| Crystal | Case | Method | Remark | Result |
|---|---|---|---|---|
| bare (110)-oriented RuO2 surface | ordered monolayer of the alcohol C8H18O (R-OH → RO* + H*, R = octyl, H* on a surface anion) | rev-vdW-DF2 | not checked against measurements; r2SCAN+rVV10's magnetism here may be an artefact; a small difference, which magnifies errors; at one density or more, without spin, though the layer may be magnetic | incremental reaction energy per added molecule (2.55 → 3.40 nm⁻², negative if exothermic) -1.7 eV |
| 4H-polytype SiC(0001) with every topmost Si atom bearing one OH | ordered monolayer of the aminosilane C16H37NSi (O-H* + R-SiMe2(NMe2) → O-SiMe2R* + HNMe2, R = dodecyl) | rev-vdW-DF2 | not checked against measurements; on the hexagonally stacked one of this polytype's two terraces; a small difference, which magnifies errors | incremental reaction energy per added molecule (2.04 → 2.44 nm⁻², negative if exothermic) 0.3 eV |
| bare Pt(111) surface | ordered monolayer of the phosphonic acid C7H9O3P (R-PO(OH)2 → RPO3H* + ½ H2, R = benzyl) | rev-vdW-DF2 | not checked against measurements; a small difference, which magnifies errors | incremental reaction energy per added molecule (4.28 → 5.00 nm⁻², negative if exothermic) 0.2 eV |
| bare (100)-oriented MgO surface | ordered monolayer of the phosphonic acid C8H19O3P (R-PO(OH)2 → RPO3H* + H*, R = octyl, H* on a surface anion) | BEEF-vdW on rev-vdW-DF2 geometries | not checked against measurements; a small difference, which magnifies errors | incremental reaction energy per added molecule (3.25 → 3.79 nm⁻², negative if exothermic) -0.9 eV |
| unmodified ZrO2(001) in the monoclinic phase | ordered monolayer of the alcohol C8H18O (R-OH → RO* + H*, R = octyl, H* on a surface anion) | BEEF-vdW on rev-vdW-DF2 geometries | not checked against measurements; the surface may rebuild to a lower form; a small difference, which magnifies errors | incremental reaction energy per added molecule (2.48 → 3.73 nm⁻², negative if exothermic) -1.6 eV |
| bare WC(0001), ending in W | ordered monolayer of the thiol C8H18S (R-SH → RS* + ½ H2, R = octyl) | BEEF-vdW on rev-vdW-DF2 geometries | not checked against measurements; a small difference, which magnifies errors | incremental reaction energy per added molecule (3.90 → 4.55 nm⁻², negative if exothermic) -1.8 eV; incremental reaction energy per added molecule (4.55 → 5.47 nm⁻², negative if exothermic) -0.3 eV |
| bare Ni(111) surface | ordered monolayer of the phosphonic acid C2H7O3P (R-PO(OH)2 → RPO3H* + ½ H2, R = ethyl) | optB88-vdW on rev-vdW-DF2 geometries | not checked against measurements; a small difference, which magnifies errors | incremental reaction energy per added molecule (3.21 → 3.85 nm⁻², negative if exothermic) -1.5 eV; incremental reaction energy per added molecule (3.85 → 4.81 nm⁻², negative if exothermic) -2.2 eV |
| clean wurtzite ZnO(10-10) | ordered monolayer of the thiol C6H6S (R-SH → RS* + H*, R = phenyl, H* on a surface anion) | BEEF-vdW on rev-vdW-DF2 geometries | not checked against measurements; a small difference, which magnifies errors | incremental reaction energy per added molecule (2.39 → 2.98 nm⁻², negative if exothermic) -2.5 eV; incremental reaction energy per added molecule (2.98 → 3.98 nm⁻², negative if exothermic) -1.4 eV |